Calculated properties

C_Ti defect 1.3 Å beneath the Al-terminated (110) surface of Al3Ti, structural relaxation displaces carbon from the site
functional: RPBE on rescaled rev-vdW-DF2 geometries
remark: the same calculation in rev-vdW-DF2 missed its lab check on pure metals; metastable, as a structure with a displaced host atom lies lower
substitution energy (C taken from gaseous CH4 minus 2 H2, Ti returned to solid Ti): 4.63 eV
segregation energy (from the like site 4.0 Å deep, negative if this site is favored): 0.08 eV

Ta_Al in CoAl(110) (Al/Co-terminated, site depth 4.1 Å)
functional: r²SCAN+rVV10 on rescaled rev-vdW-DF2 geometries
remark: the same calculation in rev-vdW-DF2 missed its lab check on pure metals; the slab may have a lower magnetic state
substitution energy (Ta taken from solid Ta, Al returned to solid Al): 0.90 eV

As_Co defect 3.8 Å beneath the Si-terminated (111) surface of CoSi2
functional: RPBE on rescaled rev-vdW-DF2 geometries
remark: the same calculation in rev-vdW-DF2 missed its lab check on pure metals; the thin clean slab is slightly more stable with its upper planes slid
substitution energy (As taken from gaseous AsH3 minus 3/2 H2, Co returned to ferromagnetic solid Co): 1.83 eV

Br in place of one Ti atom in the top plane of the Ti(0001) surface, Br relaxes off the site
functional: rev-vdW-DF2
remark: this method missed its lab check on pure metals; magnetic, but relaxed without spin; metastable, as the impurity lies lower away from the site
substitution energy (Br taken from gaseous HBr minus ½ H2, Ti returned to solid Ti): -2.07 eV
segregation energy (from the like site 4.5 Å deep, negative if this site is favored): -2.71 eV

substitutional Pd impurity at a lattice site 2.1 Å beneath the (110) surface of Mo
functional: RPBE on rescaled rev-vdW-DF2 geometries
remark: the same calculation in rev-vdW-DF2 missed its lab check on pure metals
substitution energy (Pd taken from solid Pd, Mo returned to solid Mo): 0.90 eV
segregation energy (from the like site 4.4 Å deep, negative if this site is favored): 0.02 eV

As_Si defect 5.4 Å beneath the Sc-terminated (010) surface of ScSi, axes c < a < b
functional: rev-vdW-DF2
remark: this method missed its lab check on pure metals
substitution energy (As taken from gaseous AsH3 minus 3/2 H2, Si returned to solid Si): -1.14 eV

Si in place of one Ni atom 0.7 Å below the Ni-terminated δ-Ni2Si(100) surface, axes b < a < c
functional: r²SCAN+rVV10 on rescaled rev-vdW-DF2 geometries
remark: the same calculation in rev-vdW-DF2 missed its lab check on pure metals; the clean slab may be magnetic
substitution energy (Si taken from solid Si, Ni returned to ferromagnetic solid Ni): 0.23 eV

one As dopant at a first-layer Rh lattice site of the Rh(110) slab
functional: RPBE on rescaled rev-vdW-DF2 geometries
remark: the same calculation in rev-vdW-DF2 missed its lab check on pure metals
substitution energy (As taken from gaseous AsH3 minus 3/2 H2, Rh returned to solid Rh): -2.34 eV
segregation energy (from the like site 5.2 Å deep, negative if this site is favored): -1.84 eV

substitutional Pt impurity at a lattice site 2.2 Å beneath the (110) surface of Nb
functional: RPBE on rescaled rev-vdW-DF2 geometries
remark: the same calculation in rev-vdW-DF2 missed its lab check on pure metals
substitution energy (Pt taken from solid Pt, Nb returned to solid Nb): -1.28 eV
segregation energy (from the like site 4.6 Å deep, negative if this site is favored): 0.57 eV

Sb_Pt defect 4.0 Å beneath the Si-terminated (011) surface of PtSi, lattice parameters b < a < c
functional: r²SCAN+rVV10 on rescaled rev-vdW-DF2 geometries
remark: the same calculation in rev-vdW-DF2 missed its lab check on pure metals; metastable, as a structure with a displaced host atom lies lower
substitution energy (Sb taken from gaseous SbH3 minus 3/2 H2, Pt returned to solid Pt): 3.24 eV

C substituting for one Si atom at a depth of 4.6 Å in Si/Ti-terminated C54-TiSi2(131), indexed with a < b < c, C off-site after relaxation
functional: RPBE on rescaled rev-vdW-DF2 geometries
remark: the same calculation in rev-vdW-DF2 missed its lab check on pure metals
substitution energy (C taken from gaseous CH4 minus 2 H2, Si returned to solid Si): 4.40 eV

Ge in place of one Si atom 1.9 Å below the Si-terminated TaSi2(10-12) surface
functional: BEEF-vdW on rescaled rev-vdW-DF2 geometries
remark: the same calculation in rev-vdW-DF2 missed its lab check on pure metals
substitution energy (Ge taken from solid Ge, Si returned to solid Si): 0.64 eV
segregation energy (from the like site 4.2 Å deep, negative if this site is favored): 0.06 eV

one Ta dopant at a first-layer Pd lattice site of the Pd(111) slab
functional: RPBE on rescaled rev-vdW-DF2 geometries
remark: the same calculation in rev-vdW-DF2 missed its lab check on pure metals
substitution energy (Ta taken from solid Ta, Pd returned to solid Pd): -2.14 eV
segregation energy (from the like site 4.5 Å deep, negative if this site is favored): 0.89 eV

Ta atom occupying an Ti site in amorphous Ti47N33O20, mean value over the sites sampled
functional: RPBE on r²SCAN geometries
remark: not checked against measurements; a learned potential made the glass
substitution energy (against bulk Ta and bulk Ti): 1.25 eV

one Ta dopant at a first-layer Al lattice site of the Al(111) slab
functional: BEEF-vdW on rescaled rev-vdW-DF2 geometries
remark: the same calculation in rev-vdW-DF2 missed its lab check on pure metals
substitution energy (Ta taken from solid Ta, Al returned to solid Al): -0.03 eV
segregation energy (from the like site 4.7 Å deep, negative if this site is favored): 0.84 eV

Si in place of one N atom 4.8 Å below the N-terminated ε-TaN(10-11) surface
functional: BEEF-vdW on rescaled rev-vdW-DF2 geometries
remark: the same calculation in rev-vdW-DF2 missed its lab check on pure metals
substitution energy (Si taken from solid Si, N returned to gaseous NH3 minus 3/2 H2): 5.31 eV

one Cu dopant at a first-layer Ru lattice site of the Ru(0001) slab
functional: RPBE on rescaled rev-vdW-DF2 geometries
remark: the same calculation in rev-vdW-DF2 missed its lab check on pure metals
substitution energy (Cu taken from solid Cu, Ru returned to solid Ru): 0.00 eV
segregation energy (from the like site 4.2 Å deep, negative if this site is favored): -0.77 eV

one rhodium atom replacing aluminum in the uppermost plane of the aluminum-terminated (001) face of theta-CuAl2, structural relaxation displaces rhodium from the site
functional: rev-vdW-DF2
remark: this method missed its lab check on pure metals
substitution energy (Rh taken from solid Rh, Al returned to solid Al): -0.70 eV
segregation energy (from the like site 4.7 Å deep, negative if this site is favored): 0.13 eV

single P-for-Al substitution in the terminating Al plane of NiAl(100)
functional: RPBE on rescaled rev-vdW-DF2 geometries
remark: the same calculation in rev-vdW-DF2 missed its lab check on pure metals; the clean slab may be magnetic; metastable, as the impurity lies lower away from the site
substitution energy (P taken from gaseous PH3 minus 3/2 H2, Al returned to solid Al): 0.07 eV

Ag_Ni defect 3.8 Å beneath the Si-terminated (111) surface of NiSi2
functional: RPBE on rescaled rev-vdW-DF2 geometries
remark: the same calculation in rev-vdW-DF2 missed its lab check on pure metals; metastable, as a structure with a displaced host atom lies lower
substitution energy (Ag taken from solid Ag, Ni returned to ferromagnetic solid Ni): 3.33 eV

substitutional In impurity at a lattice site 1.8 Å beneath the (100) surface of Ir
functional: BEEF-vdW on rescaled rev-vdW-DF2 geometries
remark: the same calculation in rev-vdW-DF2 missed its lab check on pure metals; the real surface reconstructs, unlike this one
substitution energy (In taken from gaseous InH3 minus 3/2 H2, Ir returned to solid Ir): -1.28 eV
segregation energy (from the like site 3.8 Å deep, negative if this site is favored): 0.10 eV

W in place of one Si atom 3.2 Å below the Si-terminated Mo3Si(110) surface
functional: BEEF-vdW on rescaled rev-vdW-DF2 geometries
remark: the same calculation in rev-vdW-DF2 missed its lab check on pure metals
substitution energy (W taken from solid W, Si returned to solid Si): 2.11 eV

substitutional Br at the Ir site 2.3 Å below the Al/Ir-terminated IrAl(110) surface
functional: BEEF-vdW on rescaled rev-vdW-DF2 geometries
remark: the same calculation in rev-vdW-DF2 missed its lab check on pure metals
substitution energy (Br taken from gaseous HBr minus ½ H2, Ir returned to solid Ir): 5.03 eV
segregation energy (from the like site 4.4 Å deep, negative if this site is favored): -1.23 eV

substitutional As impurity at a lattice site 2.1 Å beneath the (111) surface of Cu
functional: BEEF-vdW on rescaled rev-vdW-DF2 geometries
remark: the same calculation in rev-vdW-DF2 missed its lab check on pure metals
substitution energy (As taken from gaseous AsH3 minus 3/2 H2, Cu returned to solid Cu): -0.42 eV
segregation energy (from the like site 4.1 Å deep, negative if this site is favored): 0.01 eV